Calculated properties

H-modified TiN(100) (1.4 H nm⁻² added to the bare surface), recoil ejection of TiH from the surface, center-of-mass impulse on TiH along the outward normal, with its Ti atom 1.75 Å below the highest atom and 5 Ti-N bonds to the substrate, cell area 0.71 nm², T = 0 K | RPBE on r²SCAN geometries (remark: not checked against measurements) | frozen-atom removal energy (to take neutral TiH far away with every atom frozen) 7.83 eV
β-Ga2O3 in C2/m, Be on Ga's site next to Cl on O's site, in its lowest form at each charge | DD-r²SCAN (remark: the spin is unsure; not checked against measurements) | relaxation volume (charge +2, Fermi level at the valence band top) 3.0 Å³ | relaxation volume (charge +2, Fermi level at the conduction band bottom) 17.4 Å³ | slope of the formation energy with tensile biaxial strain in the (001) plane (charge +2, Fermi level at the valence band top) 106 meV/% | slope of the formation energy with tensile strain under uniaxial stress along [100] (charge +2, Fermi level at the valence band top) 91 meV/%
V_O–2H complex near the interface of the HfO2/SiO2 stack with Si0.75Ge0.25(001) strained to Si, at a depth of 1.3 Å in a-SiO2 from interface 1, its boundary with the upper Si0.75Ge0.25(001) surface | hybrid DFT (HSE06) (remark: one site in one model; one charge is only metastable; this method missed its lab check) | transition level above valence band of Si0.75Ge0.25 (+2/0) -1.10 eV
amorphous Ga-Zn oxide (Ga:Zn = 1:1), O atom (of a hydroxyl; neighbours Ga at 1.92 Å (which has 4 O), Ga at 1.95 Å (4 O); H at 0.974 Å; 0.97 Å from the defect) at an O vacancy holding two H (charge +2; as one H on metal and a hydroxyl; the missing O was bonded to 2 Ga and 1 Zn; nearest metals Ga at 1.9 Å, Ga at 1.9 Å, Ga at 3.5 Å, Zn at 3.8 Å and Ga at 3.8 Å) | r²SCAN ΔSCF (remark: a learned potential made the glass; includes a lasting rearrangement of the glass; without the cell's charged background, about 0.2 eV higher per unit of positive charge) | core-level O 1s binding-energy shift (relative to its element's mean in the defect-free film) 1.88 eV
wurtzite GaN, Mn_Ga-As_N pair, charge -1, spin 5/2, about C3v symmetry, nucleus: Ga with 4 N at 1.90 to 1.99 Å, 2.84 Å from the atom with the most spin, mean of 3 alike | r²SCAN on HSE06 geometries | quadrupole coupling eQVzz/h of ⁶⁹Ga 8.97 MHz | net spin on the atom (in its Voronoi cell) 0.008 electrons
interstitial oxygen near the interface of SiO2 with Si0.75Ge0.25(001) pseudomorphically strained to Si, 1.9 Å into the amorphous SiO2 from interface 1, bonded to 1 Ge + 2 Si at charge +1, bonded to 2 Si at charge -2, Fermi level at the VBM of Si0.75Ge0.25, against O2 molecules | hybrid DFT (HSE06) (remark: one site in one model; not checked against measurements) | formation energy (charge 0) -4.31 eV | formation energy (charge -1) -2.13 eV
NbSi2 in P6222, vacancy-mediated migration of Ge, on the Si sublattice, in a pair with one Si vacancy | PBEsol on r²SCAN geometries (remark: not checked against measurements; activation energies built on it missed their lab check) | migration barrier (within the (001) plane) 0.84 eV | upper bound on the migration barrier (in all three dimensions) 0.89 eV | top of the highest hop in which the guest moves (above the lowest guest-vacancy pair) 0.52 eV
cubic SrTiO3 in Pm-3m, K on Sr's site | DFT (r2SCAN) (remark: the perfect host is probably unstable at 0 K; this charge state isn't settled) | Bader charge of the K atom (defect charge +1) 0.83 e
protolytic elimination of HCl from ZrCl3F + HF to form ZrCl2F2 in the gas phase | r²SCAN-D4//ωB97X-D3(BJ) (remark: the same calculation in ωB97M-V missed its lab check on activation energies) | activation enthalpy at 298 K (from separated reactants, singlet path) -19.3 kJ/mol
(0001) face of 4H-SiC with one OH bound to each top Si atom, reaction O-H* + WF6 → O-WF5* + HF (first ligand exchange), surface supercell of 0.98 nm² | RPBE//r²SCAN+rVV10 (remark: not checked against measurements; on the hexagonally stacked one of this polytype's two terraces) | reaction energy (from the separated reactants to the separated products) 0.93 eV | reaction energy (from the separated reactants to the adsorbed products, before desorption) 1.06 eV | desorption energy of the gaseous product -0.13 eV
TiSi(210) slab with one In atom substituted at the Ti site 3.1 Å below its Si/Ti-terminated surface, b < c < a setting | RPBE on rescaled rev-vdW-DF2 geometries (remark: the same calculation in rev-vdW-DF2 missed its lab check on pure metals) | substitution energy (In taken from gaseous InH3 minus 3/2 H2, Ti returned to solid Ti) 1.86 eV | segregation energy (from the like site 5.1 Å deep, negative if this site is favored) -0.45 eV
amorphous InGaZnO_x (In/Ga/Zn molar ratio 3/2/1), In atom (bonded to 6 O; 3.39 Å from the defect) at an O vacancy (charge +2; the missing O was bonded to 1 In and 2 Ga; nearest metals In at 2.3 Å, Ga at 2.3 Å, Ga at 2.4 Å, In at 2.9 Å and In at 3.4 Å) | HSE06 on r²SCAN geometries (remark: such values missed their lab check, which had only other elements; a learned potential made the glass; includes a lasting rearrangement of the glass) | quadrupole coupling C_Q of ¹¹⁵In -86 MHz